Computed values

Task: estimate the HSE06 on r2SCAN geometries result for a Ga atom (bonded to 4 O; to 5 O without the defect; 3.05 Å from the defect) at an O vacancy (charge +2; the missing O was bonded to 2 In and 1 Zn; nearest metals In at 2.1 Å, In at 2.4 Å, Zn at 2.7 Å, Ga at 3.1 Å and Zn at 3.4 Å) in amorphous In-Ga-Zn oxide (In:Ga:Zn = 2:1:2) (remark: such values missed their lab check; a learned potential made the glass).
Answer: gallium-71 quadrupolar coupling C_Q 13.4 MHz

Task: estimate the HSE06 on r2SCAN geometries result for a Ga atom (bonded to 4 O; 3.64 Å from the defect) at an O vacancy (charge 0; the missing O was bonded to 2 In, 1 Ga and 1 Zn; nearest metals In at 1.9 Å, In at 2.2 Å, Ga at 2.4 Å, Zn at 3.0 Å and Zn at 3.4 Å) in amorphous 2:1:3 indium-gallium-zinc oxide (remark: such values missed their lab check; a learned potential made the glass; includes a lasting rearrangement of the glass).
Answer: gallium-71 quadrupolar coupling C_Q 16.6 MHz